At the r²SCAN level, an O atom (bonded to 2 In and 1 Ga; 2.74 Å from the defect) at an O vacancy (charge +2; the missing O was bonded to 1 In and 2 Ga; nearest metals Ga at 2.3 Å, Ga at 2.4 Å, In at 2.4 Å, Ga at 3.1 Å and Ga at 3.1 Å) in amorphous In-Ga oxide (In:Ga = 2:1) (remark: such values missed their lab check; a learned potential made the glass; the structure isn't a minimum in HSE06; includes a lasting rearrangement of the glass) shows a quadrupole coupling C_Q of ¹⁷O of 5.77 MHz and a field-gradient asymmetry η of 0.38.